Calculations on a Si dangling bond (backed by two Si and one O) near the interface of La-doped HfO2/SiO2 on Si(001) (0.4 Å into the Si from interface 4, the lower (001) face of Si against SiO2) with DFT-HSE06 (remark: one site in one model; this method failed its lab check) yield a thermodynamic charge-state transition energy (0/-1) from the top of the silicon valence band of 1.13 eV, an E_C − E_t (0/-1, Si) of -0.01 eV, a 0/-1 trap level above the valence band edge of amorphous HfO2 of 3.88 eV, a CTL (0/-1) depth below the a-HfO2 CBM of 1.67 eV, a 0/-1 trap level above the valence band edge of amorphous SiO2 of 4.83 eV and a CTL (0/-1) depth below the a-SiO2 CBM of 2.65 eV.